Computed values

formula, system, functional, isotropic ⁹Be HFCC a_iso [MHz], dipolar hyperfine coupling constant T of ⁹Be (A∥ = a_iso + 2T) [MHz], site spin magnetisation (Voronoi-cell integration) [electrons]
h-BN, "complex of Be incorporated on the B sublattice and a B-on-N antisite, at the measured lattice, charge 0, spin 1/2, about Cs symmetry, nucleus: Be with 3 N at 1.59 to 1.92 Å, part of the defect, 2.15 Å from the atom with the most spin", PBEsol on HSE06 geometries, -6.12, -1.52, 0.083